Computed values

When an atomically thin sheet of Hf4ZrS10 (uniaxial strain ε_yy = +2%, y in-plane and ⊥ shortest lattice vector) is calculated with GGA-PBE, the valence band maximum below the vacuum level is 6.38 eV.